| Crystal | Symmetry | System | Theory | Remark | Result |
|---|---|---|---|---|---|
| GaN(0001), with OH on three in four of the top Ga atoms and H2O on the rest | - | etch step *Ga + *OH + HF(g) → *Ga-F + H2O(g) (HF turning OH into H2O), 1.05 nm² cell | HSE06-D3(BJ)//r2SCAN+rVV10 | not checked against measurements; the polar slab has an unscreened field; the surface is metastable, as it has a lower form | reactant adsorption energy before reaction (negative means binding) -0.85 eV; net reaction energy including product desorption, relative to the separated reactants -0.25 eV; energy of the separated products relative to the separated reactants, at the most favourable site found -0.32 eV; reaction energy with products still adsorbed, relative to the separated reactants -0.61 eV; ΔE_des of the gaseous product 0.36 eV |
| interstitial H in amorphous In-Ga-Zn oxide (In:Ga:Zn = 3:1:1) | - | charge -1, with H bonded to In at 1.96 Å, In at 2.03 Å, and 2.72 Å from the nearest O | r²SCAN | a learned potential made the glass; this method's wavenumbers just missed their lab check | maximum harmonic vibrational wavenumber of H 1271 cm-1; Bader atomic charge of H -0.49 e |
| benzotriazole adsorbed on amorphous SiO2 with 4.1 OH per nm² | - | non-dissociative adsorption, θ = 0.69 nm⁻² | RPBE-D3//r2SCAN+rVV10 | the same calculation in r2SCAN+rVV10 missed its lab check; one small patch, and a learned potential made the glass; the surface is metastable, as it has a lower form | Ead (negative values indicate attraction to the surface) -1.33 eV |
| rutile TiO2 with 1 V for Ti and 1 N for O in 8 formula units | - | lowest arrangement found, stress-free, space group Cm | PBEsol | not checked against measurements | lowest zone-center optical phonon frequency of the 24-atom cell without LO-TO splitting 62 cm-1; highest optical phonon frequency at q = 0 (24-atom cell, no non-analytical correction) 959 cm-1 |
| alpha-Al2O3 | R-3c | Hf on Al's site, charge -1, atom: Hf with 6 O at 2.03 to 2.22 Å, part of the defect | PBEsol ΔSCF on r2SCAN geometries | such values missed their lab check, which had only other elements; the frozen core may make Hf's shifts 10 to 20% too large | Hf 4f core-level binding energy shift relative to substitutional Hf on the Al site in charge state +1 -2.62 eV |
| Rh(EtCp)(COD)/purge/H2/purge recipe for thermal ALD of Rh on Rh(111) | - | doses: 10 Pa for 2 s then 100 Pa for 10 s, with 5 s purges, cod: 1,5-cyclooctadiene | a mean-field microkinetic model on optB88-vdW//rev-vdW-DF2 (worse than guessing on published processes) | this model missed its lab check; the model has no sink for the precursor's carbon, so any that stays limits growth; self-limited growth, with solid C favoured | net areal density of Rh atoms added per cycle at 300 °C 0.24 atoms/nm² |
| aqueous conversion of [Cu(H2NSO3)(H2O)3] (tetrahedral, singlet, ligand bound by 1 amide N) to [Cu(H2NSO3)(H2O)2] (T-shaped, singlet, ligand bound by 1 amide N) | - | balanced by liquid water; ligand, in any protonation state: sulfamate | ωB97M-V/SMD//B3LYP-D4 with 12 explicit outer waters and a learned potential's vibrations | not checked against measurements; unsure by about 10 kJ/mol | standard free energy change ΔG° at 25 °C 5.0 kJ/mol |
| BH3* → BH2* + H* on Mo(110) already carrying 5.3 × 10¹⁴ Cl adatoms/cm² | - | 1.12 nm² surface supercell | harmonic transition-state theory on rev-vdW-DF2 | this method missed its lab check on clean surfaces' barriers; any barrier to entering the layer is left out | log10(reaction probability per collision from the gas) at 300 °C, site blocking by the layer ignored 0.0 |
| antipolar Pbca ZrO2 co-doped with 6.25% Al on the cation sublattice and 3.12% F on the anion sublattice | - | no applied stress, one SQS realization with cell contents Zr30Al2O62F2 | PBEsol | not checked against measurements | shortest cell edge in the pseudocubic setting 5.012 Å; intermediate pseudocubic lattice parameter 5.063 Å; longest edge of the pseudocubic cell 5.215 Å |
| polar orthorhombic (Pca21) Hf0.5Zr0.5O2 with Sn on 6.25% of the cation sites and uncompensated vacancies on 3.12% of the O sites | - | stress-free, one quasi-random Hf15Zr15Sn2O62 cell, single domain, axis 1 the long one and 3 along the polarization as counted from fluorite | PBEsol | not checked against measurements | piezoelectric stress constant e33 -1.24 C/m2; piezoelectric stress constant e31 -1.62 C/m2; piezoelectric stress constant e32 -1.71 C/m2; piezoelectric stress constant e15 -0.30 C/m2; piezoelectric stress constant e24 0.67 C/m2 |
| initially clean W(110) with 14.2 H atoms added per nm² | - | recoil ejection of W from the surface, kick along the outward normal to the W atom, which has 10 W-W and 3 W-H bonds to the surface and lies 1.10 Å below the highest atom, 0.85 nm² cell at 0 K, one trajectory after a recoil of 11.39 eV | r2SCAN molecular dynamics | - | strongest attractive force pulling the tungsten atom back towards the surface 4.09 eV/Å; outward normal displacement of W at peak force 1.87 Å; ejection angle from the surface normal as the W clears the surface 35 deg; kinetic energy of the outgoing tungsten atom transverse to the surface normal as it comes free 0.20 eV; E_kin of the slab at the instant the ejected W clears the surface 0.86 eV; Δr_max of the slab atoms as the ejected W comes clear 0.36 Å |
| H-passivated Si(001)-(2×1) with +3.0% biaxial in-plane strain | - | reaction H* + H* → H2(g) (recombinative desorption) with one atom from each of two neighbouring top atoms that aren't dimerised (SiH-H and SiH-H), surface cell area 2.51 nm² | HSE06-D3(BJ)//r2SCAN+rVV10 | not checked against measurements | net reaction energy to the desorbed, separated products 0.28 eV; reaction energy with products still adsorbed 0.25 eV; energy of desorption of the gaseous product 0.03 eV |
| amorphous In-Ga-Zn oxide (In:Ga:Zn = 1:1:4) | - | O atom (neighbours Ga at 1.86 Å (which has 4 O), Zn at 1.97 Å (4 O), In at 2.06 Å (5 O)), defect-free, quenched sample 1, 1 eV broadening, energy scale calibrated to ZnO's measured peak | r2SCAN with a full core hole | such values missed their lab check; a learned potential made the glass | onset energy of the oxygen K-edge NEXAFS spectrum at the 0.25 Mb level 531.93 eV; spectral centroid Ec of the oxygen K-edge absorption in the range 528 to 548 eV 538.45 eV; E_peak (O K-edge XAS, peak 1 of 4) 534.7 eV; energy of the 2nd of 4 maxima in the oxygen K-edge X-ray absorption spectrum 537.5 eV; O K-edge XAS peak energy E_peak (3rd of 4) 541.6 eV; E_peak (O K-edge XAS, peak 4 of 4) 543.7 eV |
| C at the (11-24)[1-100] symmetric tilt boundary in hexagonal close-packed Ru | - | interstitial segregant, 1.55 atoms/nm² of boundary | LAK + Landauer transport | the same calculation in r2SCAN missed its lab check on pure metals' clean boundaries; may not be converged | solute-induced increase in specific grain boundary resistance -0.094 fΩ m²; RA product 0.655 fΩ m²; average reflection probability R 53.7 %; Landauer conductance divided by cross-sectional area 0.8190 ×10¹⁵ S/m² |
| monoclinic Ga2O3 | - | C in an interstitial position, spin-polarized, total moment 0 μB at charge state +4 and 1 μB at charge state +3 | HSE06 | one charge is never the lowest (negative U); the host also self-traps holes; such energies were too low in their lab check | vertical emission energy for radiative hole capture at charge state +3 0.45 eV |
| vacuum-separated Hf0.5Zr0.5O2 (101) slab containing 8 cation planes and constructed from the non-centrosymmetric orthorhombic structure (space group Pca2_1) | - | polarization along c, alternating Hf/Zr cation planes, biaxially strained by +3%, bare surfaces | HSE06 on r2SCAN+rVV10 geometries | this method missed its lab check; it may have no barrier to the lower form; only metastable; the k-mesh can miss a band edge | ionization energy (IE) from the bulk VBM at the face with positive polarization charge 6.51 eV; ionization energy from the bulk VBM at the negative polar surface 7.67 eV |
| amorphous InGaZnO4 of low density (5.53 g/cm³) | - | O atom (bonded to 1 In, 1 Ga and 2 Zn; 2.64 Å from the defect) at an O vacancy holding two H (charge +2; as one H on metal and a hydroxyl; the missing O was bonded to 2 In and 1 Zn; nearest metals In at 2.1 Å, In at 2.1 Å, Zn at 2.6 Å, Zn at 3.6 Å and Zn at 3.6 Å) | LAK on r2SCAN geometries | such values missed their lab check; a learned potential made the glass | ¹⁷O quadrupole coupling C_Q (eQV_zz/h) 2.39 MHz |
| GaAs(100)-(2×2), ending in As-S pairs | - | surface Ga atom (bonded to 3 As and S; 1.5 Å below the surface's top heavy atom; one of 8 alike) | HSE06 ΔSCF on r2SCAN+rVV10 geometries | its lab check passed, but had no case like this; its calibration, in a metal, may not carry over | Ga 2p3/2 XPS binding energy on the vacuum scale with single-line experimental calibration 1122.31 eV |
| Cu adatom on Cu(110) | - | - | r2SCAN+rVV10 | - | minimum adatom–Cu distance at the TS of the lowest-barrier hop 2.29 Å; vertical distance above the clean surface's outermost atom at the saddle of the minimum-barrier hop 1.07 Å; Bader partial charge at the lowest-barrier hop's transition state 0.01 e; abs(ms) of the adatom from Hirshfeld partitioning, saddle point of the lowest-barrier hop 0.00 μ_B |
| antiparallel-stacked ZrSe2 bilayer (interlayer sliding, AbC AcB → AbC BaC) | - | stacking sequence read from the bottom up, capital letters denote anions | r2SCAN+rVV10 | this method missed its lab check | shear domain wall width (Frenkel-Kontorova model) 4.58 nm |
| an extra Mo atom in organosilicate glass (SiCOH) with two methyl groups to three Si | - | Fermi level at mid-gap | r2SCAN+rVV10 on r2SCAN geometries | not checked against measurements; the glass is a bond-switching model; a higher charge may be more stable | q of the most stable charge state 1 e |
| gaseous [AlBr3]2 | - | name: aluminium tribromide dimer | B2GP-PLYP-D3(BJ)//ωB97X-D3(BJ) | - | IE_v 10.70 eV; adiabatic ionization energy 9.59 eV |
| cubic AlAs | - | Co dopant on an Al site, 1 × 10^20 defects per cm^3, each with charge -1 and 3 unpaired electrons, no phonon scattering by free carriers | PBEsol (partly with r2SCAN force constants) + T-matrix and Boltzmann transport | the same calculation in r2SCAN missed its lab check on dopants that give free carriers; the defect's scattering is probably a little low; leaves out scattering by the defect's spin or reorientation | average inverse phonon lifetime due to defects at 0.5 THz 0.0084 ns⁻¹; average inverse phonon lifetime due to defects at 1 THz 0.17 ns⁻¹; average inverse phonon lifetime due to defects at 1.5 THz 1.1 ns⁻¹; average inverse phonon lifetime due to defects at 2 THz 5.7 ns⁻¹; average inverse phonon lifetime due to defects at 3 THz 25 ns⁻¹; average inverse phonon lifetime due to defects at 4 THz 30 ns⁻¹ |
| step [Si(OH)3(SiH2BH3)]⁻ + H2O2 → [Si(OH)3(OSiH2BH3)]⁻ + H2O in aqueous medium | - | un-ionized molecules at 1 M in pure water, without explicit solvation | ωB97M-V/C-PCM//B3LYP-D4 | checked against only a few measurements | reaction free energy at 25 °C -550.5 kJ/mol |
| Al1 Ru1 | Pm-3m, #221 | self-supporting film (orientation (110), thickness 1.05 nm), thickness: 5 atomic layers, adsorbate: H (ordered, top side only), coverage: 7.9 atoms/nm² | r²SCAN | magnetic here, unlike the bulk, perhaps spuriously | H height above the topmost atom of the film 0.97 Å; shortest H(ads)–Ru interatomic distance 1.82 Å; shortest H(ads)–Al interatomic distance 2.06 Å |
| amorphous Ta2O5 with 4.7 OH per nm² | - | reaction C4H12NOSi* + H2O → C4H13NOSi + OH* at a full inhibitor layer of bis(dimethylamino)dimethylsilane (bound by SiMe2(NMe2)2 + H* → SiC4H12N* + C2H7N; 3.1 per nm²), 1.27 nm² cell | r2SCAN+rVV10 | this method missed its lab check on layers' densities and losses; one patch of a glass that a learned potential made; the slab has a lower form | reaction energy to the adsorbed products, relative to the separated reactants 0.49 eV; energy of the separated products relative to the separated reactants 1.19 eV; energy required to desorb the gaseous product 0.71 eV |
| gas-phase EI fragmentation pathway HSO2 + e⁻ → S(O)H + O⁺ + 2e⁻ | - | - | r2SCAN-D4//ωB97X-D3(BJ) | not checked against measurements | thermodynamic energy threshold E_thr at 0 K 17.71 eV |
| CH2OH(ads) → CHOH(ads) + H(ads) on the Pt(111) surface | - | - | optB88-vdW//rev-vdW-DF2 | the same calculation in rev-vdW-DF2 missed its lab check | forward activation barrier from the adsorbed reactant 0.63 eV |
| polar orthorhombic (Pca21) Hf0.5Zr0.5O2 with La on 6.25% of the cation sites, Al on 6.25% of the cation sites and compensating vacancies on 3.12% of the O sites | - | stress-free, one quasi-random Hf14Zr14La2Al2O62 cell, lowest unconstrained path found for polarization reversal in 32 formula units | HSE06 on r2SCAN+rVV10 geometries | not checked against measurements; the polar phase is strongly distorted; the path passes a structure below both polar states | ferroelectric switching barrier 7.2 meV per formula unit |
| gallium zinc oxide (amorphous, 2 Ga per 1 Zn) | - | Ga atom (bonded to 4 O; 3.02 Å from the defect) at interstitial H (charge -1; as a hydroxyl; nearest metals Ga at 2.4 Å, Zn at 2.4 Å, Ga at 2.7 Å, Ga at 2.9 Å and Ga at 2.9 Å) | r²SCAN | not checked against measurements; a learned potential made the glass; metals trap two of the electrons, and in HSE06 such forms are almost never as stable as charge +1; includes a lasting rearrangement of the glass; without the cell's charged background, about 0.2 eV higher per unit of positive charge; with the core hole its sign may differ | initial-state Ga 1s core-level shift (CLS) from the mean Ga binding energy in the defect-free film -0.10 eV; initial-state gallium 1s core-electron binding energy minus that of the same atom without the defect -0.15 eV |
| MnP-type NiSi with Ti substituted on Ni sites at the (011) twin boundary | - | one impurity atom per 0.66 nm² | RPBE | not checked against measurements | change in ideal work of separation per segregant atom, Rice-Wang thermodynamic model, segregant remaining at its as-fractured site (negative if embrittling) -0.33 eV |
| rutile polymorph of TiO2 | - | coherent (111) epilayer on RuO2 substrate, SG Cm, ideal rutile crystal axes (a ≤ b) | LDA | the same calculation in PBEsol on the r2SCAN+rVV10 structure missed its lab check; its symmetry isn't settled | high-frequency dielectric constant along a 7.40; high-frequency dielectric constant along b 7.40; clamped-ion dielectric constant in the c direction 8.65 |